Simulation summary

When the reaction P-O + CH3OH → P-OCH3 + H-O of one molecule with one P-O bond in phosphosilicate glass with one P to eight Si (modelled as Si32P4O74) (at one 1.59 Å bond picked for a low transition state, with the attacked P bonded to 4 O, and the leaving O to 1 P and 1 Si at an angle of 136° to the bond, in the product) is calculated with r2SCAN+rVV10 (remark: the glass is a bond-switching model), the d(P–O) between the attacked and leaving atoms is 3.03 Å, the separation between the P under attack and the incoming molecule's O is 1.56 Å, the r(O_mol···H_transferred) is 3.93 Å and the O(leaving)–H(transferred) distance is 0.98 Å.